1. Ta2AlC [P6_3/mmc, no. 194], Cl diffusing interstitially: r²SCAN (remark: not checked against measurements) migration barrier for diffusion within the (001) plane (without zero-point energy) 2.43 eV, migration barrier for diffusion within the (001) plane (with zero-point energy) 2.41 eV
2. Ta2N [P-31m, no. 162], Br diffusing interstitially: r²SCAN+rVV10 on rescaled r²SCAN geometries (remark: not checked against measurements; the lowest interstitial has a host atom off its site, which may take a high barrier to reach; in the undisturbed crystal it would dissolve less, bind to vacancies more strongly and perhaps move faster; the small cell strains the interstitial, raising its energy; the small cell strains the saddle, raising its energy; reaching this path from the most stable site may cost more) migration barrier for diffusion within the (001) plane (without zero-point energy) 0.63 eV, migration barrier for diffusion within the (001) plane (with zero-point energy from r2SCAN) 0.62 eV
3. IrSi [Pnma], Ar migration by the interstitial mechanism, on the way Ar takes a site of Si and pushes that atom out: r²SCAN (remark: not checked against measurements; the small cell strains the interstitial, raising its energy; the small cell strains the saddle, raising its energy; a lower path may have been missed) migration barrier for diffusion within the (001) plane (without zero-point energy) 3.03 eV, migration barrier for diffusion within the (001) plane (with zero-point energy) 3.02 eV
4. Ti [P6_3/mmc, no. 194], He diffusing interstitially: r²SCAN (remark: not checked against measurements) migration barrier for diffusion within the (001) plane (without zero-point energy) 0.35 eV, migration barrier for diffusion within the (001) plane (with zero-point energy) 0.29 eV